| Compound | Space group | System | Functional | Remark | Result |
|---|---|---|---|---|---|
| reaction Ni(iPr-amd)2(g) + 4 SiH2Cl2(g) → NiSi2(s) + 2 SiCl2(g) + 6 C2H4(g) + 4 HCN(g) + 5 H2(g) + 4 HCl(g) | - | iPr-amd: N,N'-diisopropylacetamidinate | ωB97M-V with measured sublimation enthalpies and rev-vdW-DF2's formation energy of the solid | this method missed its lab check | reaction enthalpy at 298 K 14.89 eV |
| AlAs (aluminum arsenide) | F-43m | primary knock-on arsenic atom, bonded to 4 Al, 144-atom cell at 0 K, kicked about 3° off [-1-1-1], 3° from pointing at a bonded neighbour, on a line that passes 0.1 Å from the Al atom 2.5 Å ahead, one trajectory after a recoil of 11.9 eV | r2SCAN molecular dynamics | - | number of vacant Al sites left 1; number of vacant As sites left 0.00; number of atoms left out of place (interstitial, shifted or on another element's site) 1; number of atoms that took a like atom's site 0.00; final distance of the struck atom from its site 0.2 Å |
| In–P bond cleavage in In(OH)2(H2O)-PH2 (a cluster model of InP) by HF in aqueous solution | - | 2 further explicit waters, etchant at 1 mol/L, a path on which the metal first binds the new group | ωB97M-V/SMD//B3LYP-D4 | this method missed its lab check; includes the metal's uptake of water; the metal may hold too few waters | electronic energy of the reactant complex relative to the separated reactants -80.7 kJ/mol; electronic energy of the first transition state relative to the separated reactants (H transfer) 10.2 kJ/mol; electronic energy of the first intermediate relative to the separated reactants (with the bond whole and no new group other than water on the metal) -42.0 kJ/mol; electronic energy of the second transition state relative to the separated reactants (In-F forms and In-O breaks) -12.9 kJ/mol; electronic energy of the second intermediate relative to the separated reactants (with the bond whole and a new group other than water on the metal) -51.5 kJ/mol; electronic energy of the third transition state relative to the separated reactants (In-P breaks) -45.8 kJ/mol |
| an O dangling bond (backed by one Ge) near the interface of GeO2 on Ge(110) | - | 1.8 Å into the amorphous GeO2 from interface 1, total charge 0, reaction: O-H → bare O + H in a nearby bond | r2SCAN + harmonic transition-state theory | one path at one site in one model; only H's modes are counted; no tunnelling; not checked against measurements | kinetic isotope effect on the forward rate, hydrogen over deuterium (at 125 °C) 4.3; kinetic isotope effect on the forward rate, hydrogen over deuterium (at 400 °C) 2.5; kinetic isotope effect on the reverse rate, hydrogen over deuterium (at 125 °C) 2.0; kinetic isotope effect on the reverse rate, hydrogen over deuterium (at 400 °C) 1.6 |
| S adsorbed on clean Nb(110), coverage 9.8 nm⁻² | - | 0.92 nm² cell | r2SCAN+rVV10 | a rebuilt layer, which a real surface needn't reach | mean Bader charge (added S bonded to 4 Nb) -0.98 e; mean S-Nb bond length (added S bonded to 4 Nb) 2.578 Å |
| gas-phase pre-insertion complex of AlH(CH3)2 and SiHCl leading to Al(SiH2Cl)(CH3)2 | - | singlet | PW6B95-D3(BJ)//ωB97X-D3(BJ) | not checked against measurements | enthalpy at 298 K relative to the separated reactants -115.5 kJ/mol |
| amorphous In2O3 | - | O atom (bonded to 3 In; 2.84 Å from the defect) at interstitial H (charge -1; as H on metal; nearest metals In at 1.8 Å, In at 2.0 Å, In at 3.1 Å, In at 3.2 Å and In at 3.2 Å) | LAK on r2SCAN geometries | such values missed their lab check; a learned potential made the glass; usually not the lowest form at this charge | quadrupole coupling C_Q of ¹⁷O 5.23 MHz |
| a-LaAlO3 | - | reaction Al-O + CH3OH → Al-OCH3 + H-O of one molecule with one Al-O bond, at one 1.72 Å bond picked for a low transition state, with the attacked Al bonded to 4 O, and the leaving O to 1 Al and 2 La at angles of 103° and 143° to the bond | transition-state theory on r2SCAN+rVV10 | not checked against measurements; a learned potential made the glass; other bonds change too; may be several orders of magnitude too high; the search is unsure in glasses with a metal; rough, as the saddle's unstable mode wasn't resolved; the attacked bond doesn't fully break; a higher saddle may lie on the way; no tunnelling or back reaction | log10 of the rate per bond in s⁻¹ (in equilibrium with the gas at 1 bar, 25 °C) -8.7 |
| 4H-silicon carbide | - | complex of a substitutional gallium impurity at the silicon site and the carbon self-interstitial, in its lowest form at each charge | r2SCAN meta-GGA | not checked against measurements | lowest principal value of the elastic dipole (positive if it expands the crystal) (charge +1, Fermi level at the valence band top) 15.9 eV; middle principal value of the elastic dipole (positive if it expands the crystal) (charge +1, Fermi level at the valence band top) 19.1 eV; highest principal value of the elastic dipole (positive if it expands the crystal) (charge +1, Fermi level at the valence band top) 28.6 eV |
| Ru | Fm-3m | under a constant hydrostatic pressure of 8 GPa, in tension along [111], other stresses relaxed, stress and strain counted from the hydrostatic state | DFT (PBEsol) | not checked against measurements; in r2SCAN an instability sets in before the peak | ideal tensile strength (first peak of the true stress) 61.3 GPa; engineering tensile strain at the peak stress 20 % |
| zinc-blende GaAs | F-43m | interstitial W, charge +1, spin 1/2, about C3v symmetry, nucleus: As with 4 Ga at 2.37 to 2.46 Å, 5.11 Å from the atom with the most spin | PBEsol on HSE06 geometries | the isotropic part lacks core polarization; in a test radical the isotropic part was over 25% off the all-electron value | isotropic ⁷⁵As hyperfine coupling a 67.2 MHz; axial ⁷⁵As hyperfine coupling b (A∥ = a + 2b) 15.6 MHz |
| amorphous indium gallium zinc oxide with an atomic ratio of In:Ga:Zn = 2:1:2 | - | In atom (bonded to 5 O; 3.91 Å from the defect) at an O vacancy holding two H (charge +2; as one H on metal and a hydroxyl; the missing O was bonded to 2 In and 1 Zn; nearest metals In at 1.8 Å, Zn at 2.5 Å, Zn at 2.7 Å, In at 2.8 Å and Zn at 3.2 Å) | r2SCAN meta-GGA | not checked against measurements; a learned potential made the glass; the structure isn't a minimum in HSE06; includes a lasting rearrangement of the glass; without the cell's charged background, about 0.2 eV higher per unit of positive charge; with the core hole its sign may differ | initial-state In 1s binding-energy shift (relative to its element's mean in the defect-free film) 0.38 eV; initial-state In 1s binding-energy shift (relative to the same atom without the defect) 0.23 eV |
| amorphous Ga-Zn-O with Ga:Zn = 1:1 | - | O atom (neighbours Ga at 1.84 Å (which has 4 O), Zn at 1.98 Å (4 O), Zn at 2.01 Å (3 O); 2.67 Å from the defect) at an O vacancy holding two H (charge 0; as two H on metals; the missing O was bonded to 1 Ga and 2 Zn; nearest metals Ga at 1.8 Å, Zn at 2.0 Å, Zn at 2.1 Å, Zn at 2.8 Å and Zn at 3.7 Å) | r2SCAN meta-GGA | not checked against measurements; a learned potential made the glass; with the core hole its sign may differ | initial-state O 1s binding-energy shift (relative to its element's mean in the defect-free film) 0.03 eV; initial-state O 1s binding-energy shift (relative to the same atom without the defect) 0.44 eV |
| clean In0.5Ga0.5As(110) surface | - | etch step CH3Cl(g) → CH3 (on 1 As) + Cl (on 1 In) (CH3Cl breaking its C-Cl bond), 1.46 nm² cell | HSE06-D3(BJ)//r2SCAN+rVV10 | its k-points omit Γ, so the gap may be too wide; the alloy is an ordered stand-in | theoretical gap of the thin slab with its surface states (before the step) 1.97 eV; highest occupied level of the slab (before the step, relative to vacuum) -5.54 eV; lowest unoccupied level of the slab (before the step, relative to vacuum) -3.56 eV; theoretical gap of the thin slab with its surface states (at the transition state) 2.00 eV; theoretical gap of the thin slab with its surface states (with the products adsorbed) 1.98 eV |
| hydroxylated hexagonal La2O3(0001), with 10.0 OH per nm² | - | Al atom (in AlClHO; bonded to O and Cl, and to 2 O of the surface) of the adsorbed product of the step O-AlMeCl* + H2O → O-AlCl(OH)* + CH4 (earlier: AlMe2Cl monomer binds at O-H and loses Me as CH4), coverage 0.83 per nm² | r2SCAN ΔSCF on r2SCAN+rVV10 geometries | its lab check passed, but had no case like this; one of several forms of this termination; the surface is metastable, as it has a lower form; its calibration, in a metal, may not carry over; the product may have lower forms; a little less sure, as it converged slowly | core-level Al 2p3/2 binding energy (from the vacuum level of the adsorbate-free surface, calibrated to one measured line) 77.47 eV |
| Si dangling bond (backed by two O and one Si) with added CH3 near the interface of SiO2 on Si0.75Ge0.25(110) strained to Si | - | 1.4 Å into the amorphous SiO2 from interface 1 | HISS | one site in one model; the site was built around H, so may be tight; a lower structure may be missing; not checked against measurements | passivation reaction energy (negative if exothermic) exchanging atoms with graphite and H2 molecules (Fermi level at mid-gap of Si0.75Ge0.25) -2.27 eV; passivation reaction energy (negative if exothermic) from CH4, releasing 1/2 H2 (Fermi level at mid-gap of Si0.75Ge0.25) -0.82 eV |
| SiO2 (amorphous, densified) | - | reaction Si-O + HCl → Si-Cl + H-O of one molecule with one Si-O bond, at one 1.62 Å bond picked as typical, with the attacked Si bonded to 4 O, and the leaving O to 2 Si at an angle of 139° to the bond, at the transition state | r2SCAN+rVV10 | the glass is a bond-switching model; the attacked bond doesn't fully break | imaginary wavenumber with the rest of the glass held still 515 cm-1; distance from the attacked Si to the leaving O 1.75 Å; distance from the attacked Si to the molecule's Cl 2.53 Å; distance from the molecule's Cl to the transferred H 1.69 Å; distance from the leaving O to the transferred H 1.14 Å |
| amorphous indium gallium zinc oxide with an atomic ratio of In:Ga:Zn = 5:1:6 | - | Zn atom (bonded to 5 O at 1.89 to 2.37 Å), defect-free, quenched sample 7 | HSE06 on r2SCAN geometries | such values missed their lab check; a learned potential made the glass | quadrupole coupling C_Q of ⁶⁷Zn -15.1 MHz |
| one H2S molecule on free-standing monolayer h-BN with a ten-atom hole (two fused rings) whose 8 rim atoms each carry one H | - | the relaxed defect's two sides differ, and one is called the upper | transition-state theory on r2SCAN+rVV10 | not checked against measurements; rough, by a factor of ten or more; no tunnelling | log10 of the rate of crossing the barrier through the sheet in s⁻¹ (per opening, from the gas at 1 bar, 25 °C) -0.4; log10 of the prefactor for crossing the barrier through the sheet in s⁻¹ (per opening, from the gas at 1 bar, 25 °C) 4.4; log10 of the rate of crossing the barrier through the sheet in s⁻¹ (per opening, from the gas at 1 bar, 400 °C) 3.0; log10 of the prefactor for crossing the barrier through the sheet in s⁻¹ (per opening, from the gas at 1 bar, 400 °C) 5.1 |
| orthorhombic (oIII, Pca2_1) Hf0.5Zr0.5O2 with 1.56% of its oxygen sites left vacant without charge compensation | - | (111) film at +2% biaxial strain, one quasi-random Hf16Zr16O63 cell, uniform polarization reversal with the polar and spacer layers swapping roles | DFT (PBEsol) | not checked against measurements | energy of the reversed state relative to the start, with the dopants left in place 3.3 meV per formula unit; spontaneous polarization (half the charge switched along c) 49.7 μC/cm² |
| Ga/β-Mo2N(001) (single adatom, clean surface) | - | - | r2SCAN+rVV10 | this method missed its lab check on barriers; the slab's magnetism may be an artefact | hopping diffusion barrier in the easiest direction 0.889 eV |
| amorphous In-Zn-O with In:Zn = 5:1 | - | O atom (bonded to 1 In and 3 Zn at 1.97 to 2.09 Å), defect-free, quenched sample 3 | HSE06 on r2SCAN geometries | such values missed their lab check; a learned potential made the glass; the sign means little, as η is near 1 | quadrupole coupling C_Q of ¹⁷O -2.88 MHz |
| C (carbon) | Fd-3m | complex of a substitutional aluminum dopant and a substitutional aluminum dopant, charge +1, spin 1/2, about Cs symmetry, nucleus: C with 3 C at 1.50 to 1.51 Å and 1 Al at 1.94 Å, with the most spin | r2SCAN on HSE06 geometries | in a test radical the isotropic part was over 25% off the all-electron value | isotropic ¹³C hyperfine coupling a 68.2 MHz; axial ¹³C hyperfine coupling b (A∥ = a + 2b) 34.9 MHz |
| wurtzite ZnO with Li on 4.17% of the cation sites and compensating vacancies on 2.08% of the O sites | - | stress-free, one quasi-random Zn46Li2O47 cell, single domain | DFT-LDA | the same calculation in r2SCAN+rVV10 missed its lab check | piezoelectric constant d33 12.5 pm/V; piezoelectric constant d31 -6.3 pm/V; piezoelectric constant d15 -14.6 pm/V; piezoelectric constant d33,f of a clamped film (along c) 5.90 pm/V |
| orthorhombic-phase (100) Hf0.5Zr0.5O2 on top of a-SiO2 | - | O atom (bonded to 1 Si at 1.58 Å and 1 Hf at 2.06 Å with an angle of 98°; 5.4 Å from the defect's centre; 0.6 Å into the amorphous SiO2 from the interface) at an O vacancy with added H (charge -1; 0.3 Å into the amorphous SiO2 from the interface) in a stack | HSE06 hybrid DFT | one small model of the interface; the alloy is an ordered stand-in; atoms move off their sites | intrinsic-atomic-orbital (IAO) charge of O (ground state) -0.87 e |
| bare Co(0001) | - | Cl atom (bonded to B, and to Co of the surface; one of 3 alike) of intact adsorbed BCl3, coverage 1.19 per nm² | r2SCAN ΔSCF on r2SCAN+rVV10 geometries | its lab check passed, but had no case like this; at best metastable, as a reacted form is lower | core-level Cl 2p3/2 binding energy (from the Fermi level, calibrated to one measured line) 199.00 eV |
| bare anatase TiO2(001) | - | etch step (*Cl)2(*O)TiCl2 → the surface without it + TiCl4(g) (TiCl4 leaving; once the site has reacted with 4 HCl), 1.28 nm² cell | RPBE//r2SCAN+rVV10 | not checked against measurements; other bonds change too; the surface is metastable, as it has a lower form | reaction energy (to the separated products) 0.33 eV; desorption energy of the gaseous product -0.34 eV |
| the gas-phase dissociative electron attachment e⁻ + LaPhCl2 → LaCl2⁻ + Ph | - | - | r2SCAN-D4//ωB97X-D3(BJ) | not checked against measurements | thermochemical threshold energy at 0 K 1.94 eV |
| amorphous In-Ga-Zn oxide (In:Ga:Zn = 1:4:1) | - | O atom (bonded to 2 In, 1 Ga and 1 Zn at 1.85 to 2.15 Å), defect-free, quenched sample 3 | r2SCAN meta-GGA | such values missed their lab check; a learned potential made the glass | quadrupole coupling C_Q of ¹⁷O -1.71 MHz; field-gradient asymmetry η 0.61 |
| BCl3 on hydroxylated monoclinic ZrO2(001) with 7.5 bridging OH per nm² | - | coverage 0.93 per nm², intact | r2SCAN+rVV10 | - | deformation energy of the surface 1.29 eV; deformation energy of the adsorbate 2.27 eV; interaction energy of the deformed adsorbate and surface -5.55 eV; nonlocal dispersion term of the adsorption energy -0.41 eV; zero-point energy change on adsorption 0.03 eV; highest harmonic wavenumber of the adsorbate 1055 cm-1 |
| clean surface of Al2O3 in the amorphous phase | - | surface Al atom (bonded to 4 O; 2.2 Å below the adsorbate-free surface's top heavy atom) beside intact adsorbed pyridine, coverage 0.90 per nm² | HSE06 ΔSCF on r2SCAN+rVV10 geometries | one small patch, and a learned potential made the glass; its calibration, in a metal, may not carry over; a bond of the surface opens | core-level Al 2p3/2 binding energy (from the vacuum level of the adsorbate-free surface, calibrated to one measured line) 80.35 eV |
| ferroelectric orthorhombic (Pca2_1) Hf0.5Zr0.5O2(111) sandwiched between short-circuited Ir(111) electrodes | - | 6 cation planes thick, ordered alloy, fcc Ir strained to fit the film, abrupt single-domain model, polarization counted from cubic fluorite, polarized from bottom to top, with one O vacancy just under cation plane 6 from the bottom (by its place in the cubic fluorite), on a site that is fourfold in the bulk, one per 45 Å², neutral cell | RPBE on r2SCAN+rVV10 geometries | not checked against measurements | vacancy formation energy (relative to O2 at 0 K, uncorrected) 3.94 eV |